| crystal | space group | case | theory | remark | result |
|---|---|---|---|---|---|
| zincblende gallium(III) antimonide | F-43m | V_Sb, most stable configuration of each charge state | DD-r2SCAN | not checked against measurements | P_min (q = +1, EF at VBM), lowest principal value of the elastic dipole tensor Pij (P > 0 for expansion) -11.2 eV; intermediate principal value of the force dipole tensor (elastic dipole, positive for dilation of the crystal) in the +1 charge state, EF at the valence band top -0.8 eV; maximum eigenvalue of the elastic dipole tensor Pij for q = +1 and EF = E_VBM (positive = expansive) 0.4 eV |
| CaF2 | Fm-3m | Ti on Ca's site next to a vacancy of Ca, in the lowest form on its migration path | HSE | a rival form or path lies close; not checked against measurements | lowest eigenvalue of the elastic dipole tensor in charge state 0 (positive for lattice expansion) 2.0 eV; P2 (q = 0), elastic dipole tensor eigenvalue with P1 ≤ P2 ≤ P3 (positive for expansion) 3.7 eV; elastic dipole tensor, max. principal value (q = 0, > 0 for expansion) 7.1 eV |